DFT results

Q: What does r2SCAN on HSE06 geometries give for Nb on Zr's site next to Sc on Zr's site in monoclinic ZrO2 (P21/c) (charge +1, spin 1/2, about C1 symmetry, nucleus: O with 3 Zr at 2.06 to 2.23 Å, 2.61 Å from the atom with the most spin) (remark: a lower, rearranged state exists)?
A: The quadrupole coupling eQVzz/h of ¹⁷O is -2.07 MHz and the net spin on the atom (in its Voronoi cell) is 0.103 electrons.

Task: estimate the r2SCAN on HSE06 geometries result for an Os_Hf center in monoclinic HfO2 (#14) (charge 0, spin 1, about C1 symmetry, nucleus: O with 1 Os at 1.94 Å and 2 Hf at 2.06 to 2.17 Å, 1.94 Å from the atom with the most spin).
Answer: quadrupole coupling eQVzz/h of ¹⁷O -3.90 MHz and net spin on the atom (in its Voronoi cell) 0.126 electrons

Q: What does r2SCAN on HSE06 geometries give for a nearest-neighbor Ga_Al–Mg_Al pair in theta-Al2O3 (#12) (charge +1, spin 1, on the Al site with 4 O at a mean 1.77 Å and the Al site with 6 O at a mean 1.93 Å, about C1 symmetry, nucleus: O with 2 Al at 1.83 to 1.97 Å and 1 Mg at 2.10 Å, 3.18 Å from the atom with the most spin)?
A: The quadrupole coupling eQVzz/h of ¹⁷O is -9.83 MHz and the net spin on the atom (in its Voronoi cell) is 0.613 electrons.